* a-Al₃₀.₆Ta₆.₇O₆₂.₇: r2SCAN meta-GGA (remark: a learned potential made the glass) static dielectric constant 10.086
* a-Hf₂₇Zr₆.₃O₆₆.₇: r2SCAN meta-GGA (remark: a learned potential made the glass) static dielectric constant 20.453
* amorphous silicon-arsenic-selenium (16 at.% Si, 22 at.% As and 62 at.% Se): r2SCAN meta-GGA (remark: a learned potential made the glass) static dielectric constant 7.946
* amorphous Hf80Y20 oxynitride with 47% N: r2SCAN meta-GGA (remark: a learned potential made the glass) static dielectric constant 22.928
* a-In₁₄.₆Zn₁₄.₂Ge₁₁.₇O₅₉.₅: r2SCAN meta-GGA (remark: a learned potential made the glass) static dielectric constant 13.151
* amorphous Si51Al23B16Ca10 oxynitride with 29% N: r2SCAN meta-GGA (remark: a learned potential made the glass) static dielectric constant 7.479
* melt-quenched amorphous aluminum silicon strontium hafnium oxynitride (Al₀.₃₈Si₀.₂₈Sr₀.₂Hf₀.₁₄O₁.₁₃₁N₀.₃₁₉): r2SCAN meta-GGA (remark: a learned potential made the glass) static dielectric constant 10.623
* amorphous germanium-antimony-tellurium (14 at.% Ge, 9 at.% Sb and 77 at.% Te): r2SCAN meta-GGA (remark: a learned potential made the glass) static dielectric constant 33.565